rev-vdW-DF2 gives the reaction Ir(CH2CHCHCH2)(Cp)* → Ir(CH2CHCHCH)(Cp)* + H* on Ir(100) (remark: this method missed its lab check) a transition-state energy relative to the adsorbed reactant of 1.39 eV and an ETS − E(gas-phase reactant) of -0.11 eV.
optB88-vdW//rev-vdW-DF2 predicts that the reaction Al(Me-amd)(CH3)* → Al(CH3)* + Me-amd* on Al/Cu-terminated η2-CuAl(001) (axes b < c < a) (Me-amd: N,N'-dimethylacetamidinate) (remark: the same calculation in rev-vdW-DF2 missed its lab check; the saddle has no imaginary mode on a rigid slab) has a transition-state energy relative to the adsorbed reactant of 1.04 eV.
optB88-vdW//rev-vdW-DF2 gives the Al(N(CH3)2)2(EtCp)* → Al(N(CH3)2)2* + (EtCp)* step on Al-terminated Ni2Al3(10-11) (remark: the same calculation in rev-vdW-DF2 missed its lab check; an adsorbate's ring lies on the surface, and has nearly left its metal) a transition-state energy relative to the adsorbed reactant of 0.58 eV.
optB88-vdW//rev-vdW-DF2 predicts that the reaction AlH(CH3)2* → Al(CH3)2* + H* on Al/Ir-terminated IrAl(110) precovered with 15.6 Ir per nm² (1.02 nm² cell) (remark: the same calculation in rev-vdW-DF2 missed its lab check on clean surfaces' barriers; a bond is so stretched that an adsorbate may be little more than its pieces; a pose with a barely broken bond is lower; an adsorbed state may be short-lived; it may split as it lands) has a transition-state energy relative to the adsorbed reactant of 0.44 eV.
r²SCAN+rVV10//rev-vdW-DF2 predicts that the reaction Al(CH3)2Cl* → Al(CH3)2* + Cl* on Al/Ni-terminated NiAl(110) precovered with 3.0 (EtCp) per nm² (supercell area of 1.64 nm²) (remark: the same calculation in rev-vdW-DF2 missed its lab check on clean surfaces' barriers; it may split as it lands; getting through the layer probably has a higher barrier) has a transition-state energy relative to the adsorbed reactant of 1.28 eV.
optB88-vdW//rev-vdW-DF2 gives the surface reaction HCHO_ads → HCO_ads + H_ads on Ru(0001) with 11.8 × 10¹⁴ cm⁻² of preadsorbed O (supercell area of 1.02 nm²) (remark: the same calculation in rev-vdW-DF2 missed its lab check on clean surfaces' barriers; the barrier may be too high, as the path starts above the reactants' lowest state) a transition-state energy relative to the adsorbed reactant of 0.71 eV, an Ea of the reverse step, with the products adsorbed apart as the reference of 0.67 eV and a ΔEa,app (covered − clean), with gas-phase reference states of 1.40 eV.
rev-vdW-DF2 gives decomposition of adsorbed SiH3SiHSiH2 to adsorbed SiH3SiH and adsorbed SiH2 on Co/Si-terminated CoSi2(110) (remark: this method missed its lab check; the saddle has no imaginary mode on a rigid slab; the barrier may be too low, as DFT didn't follow the whole path) a transition-state energy relative to the adsorbed reactant of 0.24 eV.
rev-vdW-DF2 predicts that CH2NH2* → CH2NH* + H* on the Al-terminated D0₂₃ ZrAl3(110) surface (remark: this method missed its lab check) has a transition-state energy relative to the adsorbed reactant of 1.39 eV.
r²SCAN+rVV10//rev-vdW-DF2 gives Si3H8* → SiH3SiH2SiH2* + H* on Ni/Si-terminated NiSi(111) with 1.9 acac per nm² (1.54 nm² cell, acac: acetylacetonate) (remark: the same calculation in rev-vdW-DF2 missed its lab check on clean surfaces' barriers; an adsorbed state may be short-lived) a transition-state energy relative to the adsorbed reactant of 0.31 eV.
r²SCAN+rVV10//rev-vdW-DF2 predicts that MoO2(CH3)I(a) → MoO2I(a) + CH3(a) on the molybdenum (111) surface (remark: the same calculation in rev-vdW-DF2 missed its lab check) has a transition-state energy relative to the adsorbed reactant of 0.04 eV.
RPBE//rev-vdW-DF2 gives CHCHCCHCHCO(a) → CHCHCCHCH(a) + CO(a) on the rhodium (100) surface a transition-state energy relative to the adsorbed reactant of 0.30 eV.
rev-vdW-DF2 predicts that the splitting of surface-bound Si2Cl6 into adsorbed SiCl2SiCl3 and one chlorine adatom on the silicon-terminated (10-12) face of NbSi2 precovered with 5.2 bromine atoms per square nanometer (supercell area of 1.53 nm²) (remark: this method missed its lab check on clean surfaces' barriers; the surface itself rearranges; DFT didn't follow the whole path) has a transition-state energy relative to the adsorbed reactant of 0.94 eV.
rev-vdW-DF2 predicts that the reaction Ti(CH3)2(Cp)* → Ti(CH3)(Cp)* + CH3* on Si-terminated TiSi(210) (axes b < c < a) (remark: this method missed its lab check) has a transition-state energy relative to the adsorbed reactant of 0.50 eV.
r²SCAN+rVV10//rev-vdW-DF2 gives the decomposition of MoF6* to MoF5* + F* over silicon-terminated tetragonal MoSi2(112) with preadsorbed hydrogen (7.3 atoms/nm²) (supercell area of 1.24 nm²) (remark: the same calculation in rev-vdW-DF2 missed its lab check on clean surfaces' barriers; the layer rearranges into a higher form than its reference, and a lower one may exist; a ligand has nearly left the adsorbed molecule; the surface itself rearranges; the saddle is mainly another motion than the bond's breaking) a transition-state energy relative to the adsorbed reactant of 0.46 eV.
optB88-vdW//rev-vdW-DF2 gives the reaction OOH* → O2* + H* on Pt(111) (remark: the same calculation in rev-vdW-DF2 missed its lab check) a transition-state energy relative to the adsorbed reactant of 0.56 eV.
optB88-vdW//rev-vdW-DF2 gives the reaction AlH3(N(CH3)3)* → AlH3* + N(CH3)3* on Al-terminated Al3Ti(110) precovered with 7.1 CH3 per nm² (1.4 nm² cell) (remark: the same calculation in rev-vdW-DF2 missed its lab check on clean surfaces' barriers; an adsorbed state may be short-lived; the layer has a lower arrangement that the search missed; the search may have missed a lower arrangement of the layer; the layer is metastable) a transition-state energy relative to the adsorbed reactant of 0.28 eV.
RPBE//rev-vdW-DF2 gives the reaction SiH3Cl* → SiH3* + Cl* on Co/Si-terminated CoSi(100) precovered with 3.4 CO per nm² (1.17 nm² cell) (remark: it may split as it lands; the barrier may be too high, as the path starts above the reactants' lowest state) a transition-state energy relative to the adsorbed reactant of 0.57 eV.
optB88-vdW//rev-vdW-DF2 predicts that the cleavage of one H atom from adsorbed C2H6 to form C2H5* and H* on the Sc/Si termination of ScSi(010) (axes chosen so that c < a < b) (remark: the same calculation in rev-vdW-DF2 missed its lab check) has a transition-state energy relative to the adsorbed reactant of 1.15 eV and an ETS − E(gas-phase reactant) of 0.74 eV.
r²SCAN+rVV10//rev-vdW-DF2 gives Ru(PF3)2* → Ru(PF3)* + PF3* on the (110) face of CsCl-type RuSi, Ru/Si-terminated, with an Si precoverage of 14.4 per nm² (supercell area of 0.97 nm²) (remark: the same calculation in rev-vdW-DF2 missed its lab check on clean surfaces' barriers; the surface itself rearranges; the layer rearranges into a higher form than its reference, and a lower one may exist; the barrier may be too high, as the path starts above the reactants' lowest state) a transition-state energy relative to the adsorbed reactant of 1.62 eV.
RPBE//rev-vdW-DF2 predicts that the TiSi2(131) surface step CH2CHCC(ad) → CHCHCC(ad) + H(ad) (Strukturbericht C54, Si/Ti-terminated, cell edges a < b < c) has a transition-state energy relative to the adsorbed reactant of 0.72 eV.
RPBE//rev-vdW-DF2 gives the reaction H2* → 2 H* on Si-terminated Mo3Si(110) precovered with 8.9 Si per nm² (1.35 nm² cell) (remark: DFT didn't follow the whole path) a transition-state energy relative to the adsorbed reactant of 0.52 eV, an Ea of the reverse step, with the products adsorbed apart as the reference of 1.22 eV and an ETS − E(gas-phase reactant) of 0.54 eV.
RPBE//rev-vdW-DF2 gives the elementary step Cu(acac)2* → Cu(acac)* + acac* on Al-terminated θ-CuAl2(001) with 5.5 C2H5 nm⁻² preadsorbed (1.83 nm² cell, acac: acetylacetonate) (remark: the surface itself rearranges; the layer rearranges into a higher form than its reference, and a lower one may exist; an adsorbed state may be short-lived; it may split as it lands; the reactant is unbound in this method, so this means little; the top lies below the separated reactants or products) a transition-state energy relative to the adsorbed reactant of -0.53 eV.
optB88-vdW//rev-vdW-DF2 predicts that the reaction Mo(CH3NCH2)(N(CH3)2)* → Mo(N(CH3)2)* + CH3NCH2* on Si-terminated Mo5Si3(110) (remark: the same calculation in rev-vdW-DF2 missed its lab check) has a transition-state energy relative to the adsorbed reactant of 1.03 eV.
rev-vdW-DF2 predicts that the bond-breaking step that turns adsorbed Hf(NH3)Cl into adsorbed Hf(NH2)Cl plus hydrogen adatom on Hf/N-terminated HfN(100) (remark: this method missed its lab check; the barrier may be too low, as DFT didn't follow the whole path) has a transition-state energy relative to the adsorbed reactant of 0.29 eV.
r²SCAN+rVV10//rev-vdW-DF2 predicts that decomposition of adsorbed SiI2CH3 to adsorbed CH3 and adsorbed SiI2 on Si/Ti-terminated Ti5Si3(0001) (remark: the same calculation in rev-vdW-DF2 missed its lab check; run without spin, with rev-vdW-DF2's change with spin added; the program warned about an electronic state) has a transition-state energy relative to the adsorbed reactant of 1.74 eV.
RPBE//rev-vdW-DF2 gives the reaction Ta(cyclo[CCHCHCHCH])(Cp)* → Ta(Cp)* + cyclo[CCHCHCHCH]* on N-terminated ε-TaN(10-11) (remark: an adsorbate's ring lies on the surface, and has nearly left its metal; a much lower path may exist) a transition-state energy relative to the adsorbed reactant of 1.31 eV.
optB88-vdW//rev-vdW-DF2 predicts that SiH3CH3* dissociation to CH3* and SiH3* on the Si-terminated TaSi2(10-12) surface at a precoverage of 7.9 Br nm⁻² (supercell area of 1.53 nm²) (remark: the same calculation in rev-vdW-DF2 missed its lab check on clean surfaces' barriers; the surface itself rearranges; an adsorbed state may be short-lived; the layer has a lower arrangement that the search missed; the layer rearranges into a higher form than its reference, and a lower one may exist; may include a further rebuilding of the surface) has a transition-state energy relative to the adsorbed reactant of 4.09 eV and an Ea of the reverse step, with the products adsorbed apart as the reference of 2.31 eV.
RPBE//rev-vdW-DF2 gives CH2CHCO(ads) → CHCHCO(ads) + H(ads) on the Ni(111) surface a transition-state energy relative to the adsorbed reactant of 0.52 eV.
rev-vdW-DF2 gives the reaction CH3NH2* → CH2NH2* + H* on Al/Ru-terminated RuAl(110) (remark: this method missed its lab check) a transition-state energy relative to the adsorbed reactant of 0.69 eV and an ETS − E(gas-phase reactant) of -0.55 eV.
rev-vdW-DF2 predicts that the reaction Si3H8* → SiH3SiHSiH3* + H* on Si-terminated PtSi(011) (axes b < a < c) precovered with 4.4 PF3 per nm² (supercell area of 1.58 nm²) (remark: this method missed its lab check on clean surfaces' barriers; the layer has a lower arrangement that the search missed; the search may have missed a lower arrangement of the layer) has a transition-state energy relative to the adsorbed reactant of 0.26 eV, an ETS − E(gas-phase reactant) of -0.25 eV and a ΔEa,app (covered − clean), with gas-phase reference states of 0.08 eV.